First-principles data

| Formula | Space group | Case | Method | a [Å] | Lattice parameter b [Å] | c-axis lattice parameter [Å] | Mass density [g cm⁻³] | Nearest-neighbor distance averaged over all atoms [Å] | Shortest Sc–neighbor distance in the first coordination shell [Å] |
|---|---|---|---|---|---|---|---|---|---|
| Br1 I2 Sc1 | C2/m, #12 | pressure: 3 GPa | HSE06+D3 | 12.29 | 5.636 | 7.741 | 4.996 | 2.723 | 2.621 |